DD-r2SCAN gives the F_i defect in bixbyite In2O3 (N↑ − N↓ equivalent to 1 μB at q = 0 and 0 μB at q = -1) (remark: such values missed their lab check) a vertical emission energy if radiative (electron capture at charge 0) of 0.21 eV.

DD-r2SCAN gives Ti on Hf's site next to interstitial Li in monoclinic HfO2 (space group P21/c) (net spin 0 μB at charge +1 and 1 μB at charge 0) (remark: the host also self-traps holes; such values missed their lab check) a vertical emission energy if radiative (hole capture at charge 0) of 2.63 eV and a vertical photoionization energy (hole release from charge +1) of 4.84 eV.

DD-r2SCAN gives the La_Zr defect in monoclinic ZrO2 (space group P21/c) (N↑ − N↓ equivalent to 2 μB at q = +1 and 1 μB at q = 0) (remark: the same atoms are lower as another defect; such values missed their lab check) a vertical emission energy if radiative (electron capture at charge +1) of 3.78 eV.

hybrid DFT (HSE06) gives Ni on La's site in hexagonal La2O3 (space group P-3m1) (net spin 2 μB at charge -1 and 1 μB at charge -2, in a metastable form at charge -1) (remark: it has rearranged away from the named sites; such energies were too low in their lab check) a vertical emission energy if radiative (electron capture at charge -1) of 0.78 eV and a vertical photoionization energy (electron release from charge -2) of 3.14 eV.

DD-r2SCAN predicts that the Ta_Hf–H_i center in ordered Hf0.5Zr0.5O2 (space group Pc) (spin magnetic moments of 0 and 1 μB in charge states 0 and -1, respectively, metastable in charge state -1) (remark: such values missed their lab check) has a vertical emission energy if radiative (electron capture at charge 0) of 0.30 eV and a vertical photoionization energy (electron release from charge -1) of 2.12 eV.

DD-r2SCAN predicts that the Ga_Ti defect in rutile (TiO2) (N↑ − N↓ equivalent to 1 μB at q = 0 and 0 μB at q = -1) (remark: depends on the cell's size; such values missed their lab check) has a vertical emission energy if radiative (electron capture at charge 0) of 1.69 eV.

DFT (r2SCAN) gives the Au_Si–Bi_Si center in diamond cubic Si (space group Fd-3m) (N↑ − N↓ equivalent to 0 μB at q = 0 and 1 μB at q = -1) (remark: the spin is unsure; such energies were too low in their lab check) a vertical emission energy if radiative (electron capture at charge 0) of 0.16 eV, a vertical photoionization energy (electron release from charge -1) of 0.33 eV, a vertical emission energy if radiative (hole capture at charge -1) of 0.45 eV and a vertical photoionization energy (hole release from charge 0) of 0.61 eV.

HISS gives the C_O–Va_O center in corundum (Al2O3) (spin magnetic moments of 1 and 0 μB in charge states -1 and -2, respectively, metastable in charge state -2) (remark: such values missed their lab check) a vertical emission energy if radiative (electron capture at charge -1) of 1.73 eV, a vertical photoionization energy (electron release from charge -2) of 4.60 eV, a vertical emission energy if radiative (hole capture at charge -2) of 4.85 eV and a vertical photoionization energy (hole release from charge -1) of 7.72 eV.

DFT (r2SCAN) predicts that the W_In–O_i center in InGaZnO4 (space group P2/m) (ordered cation arrangement, at the In site with 6 O nearest neighbours, mean distance 2.19 Å, net magnetization 1 μB in charge state +2 and 0 μB in charge state +1, metastable structure in charge state +2) (remark: one charge is never the lowest (negative U); one charge would lose its carrier to a band; such energies were too low in their lab check) has a vertical emission energy if radiative (electron capture at charge +2) of 0.66 eV and a vertical photoionization energy (hole release from charge +2) of 1.13 eV.

HISS gives the Re_Ga defect in monoclinic Ga2O3 (Ga site, CN = 6 (O), d_avg = 2.00 Å, M = 2 μB (q = +2), 3 μB (q = +1)) (remark: the host also self-traps holes; such values missed their lab check) a vertical emission energy if radiative (hole capture at charge +1) of 1.10 eV and a vertical photoionization energy (hole release from charge +2) of 3.29 eV.